We ran r²SCAN+rVV10 on TiKCsSeS2 (space group C2/m) and found that its calculated least direct gap is 1.51 eV. We ran r2SCAN on Co5Nb3 (space group Cmmm) and found that its plasma frequency is 2.96 eV, its rms Fermi velocity is 2.99 ×10⁵ m/s, its resistivity times mean free path is 17.5 ×10⁻¹⁶ Ω m², its lowest plasma frequency is 2.80 eV, its highest plasma frequency is 3.24 eV and its resistivity times mean free path along best axis is 14.6 ×10⁻¹⁶ Ω m². We ran r2SCAN on Mo2PuLi2O10 (space group P-1) and found that its effective density of valence states at 300 K is 1.5e+21 per cm³, its distance to the next valence band of its spin is 0.18 eV and its distance to the valence top of the other spin is 0.59 eV. When Ag2Ca6Sr (space group C2/m) is calculated with r2SCAN, the calculated band gap is 0.00 eV.